## gas-phase dissociative ionization e⁻ + SiF3(SMe) → SiF3⁺ + SMe + 2 e⁻
B2GP-PLYP-D3(BJ)//ωB97X-D3(BJ) results
remark: not checked against measurements
Eth (thermochemical, 0 K): 13.04 eV

## electron ionization of gaseous ScCl3(CO) with neutral loss of ScCl3 to leave CO⁺ and 2 free electrons
B2GP-PLYP-D3(BJ)//ωB97X-D3(BJ) results
remark: not checked against measurements
Eth (thermochemical, 0 K): 14.76 eV

## electron-impact fragmentation of RuCl2(CO) gas into the cation RuCl(CO)⁺ and the atomic anion Cl⁻
CCSD(T)//ωB97X-D3(BJ) results
remark: not checked against measurements
Eth (thermochemical, 0 K): 8.43 eV

## gas-phase dissociative ionization e⁻ + GeMe2Cl2 → GeMe2Cl⁺ + Cl + 2 e⁻
ωB97M-V//ωB97X-D3(BJ) results
remark: not checked against measurements
Eth (thermochemical, 0 K): 11.17 eV

## process e⁻ + Mo(CO)4(PF3) → Mo(CO)4 + PF3⁻ (dissociative attachment, gas phase)
PBE0-D3(BJ)//ωB97X-D3(BJ) results
remark: not checked against measurements
Eth (thermochemical, 0 K): 1.76 eV

## gas-phase ion-pair formation e⁻ + VEtCl3 → VEtCl2⁺ + Cl⁻ + e⁻
r2SCAN-D4//ωB97X-D3(BJ) results
remark: not checked against measurements
Eth (thermochemical, 0 K): 7.95 eV

## the gas-phase dissociative ionization e⁻ + VO(NH2)3 → VO(NH2)2 + NH2⁺ + 2 e⁻
CCSD(T)//ωB97X-D3(BJ) results
remark: not checked against measurements; some of this molecule's thresholds have a large triples correction
Eth (thermochemical, 0 K): 14.44 eV

## electron-attachment-induced cleavage of vapor-phase SiCl2(NH3) into neutral SiCl(NH3) and the atomic chlorine anion
ωB97M-V//ωB97X-D3(BJ) results
remark: not checked against measurements
Eth (thermochemical, 0 K): 0.97 eV